[ωB97X-D3(BJ)] IrHF5···Al(CH3)2F product complex formed by gas-phase ligand exchange between IrF6 and AlH(CH3)2, quartet: total spin population on the atoms of the first reactant = 2.04
[ωB97X-D3(BJ)] transition state of the gas-phase ligand exchange MoH2Cp2 + AlH3 → MoH3Cp + AlH2Cp, triplet path: total spin population on the atoms of the first reactant = 1.95
[ωB97X-D3(BJ)] the reactant complex of the gas-phase reaction HfCl4 + Si(OSiH3)3 → HfCl3 + SiCl(OSiH3)3, doublet; second reactant: a molecular model of an E′ centre, which is a threefold Si with an unpaired electron; surface modeled: silica: total spin population on the atoms of the first reactant = 0.19
[ωB97X-D3(BJ)] an intermediate of the gas-phase protolysis RhF6 + HI → RhF5I + HF, quartet, whose only reacting bonds are the old Rh-F and the new H-F: total spin population on the atoms of the first reactant = 1.38
[ωB97X-D3(BJ)] post-abstraction complex for CoCl2 + SiH3 → CoCl + SiH3Cl (gas phase), triplet: total spin population on the atoms of the first reactant = 1.96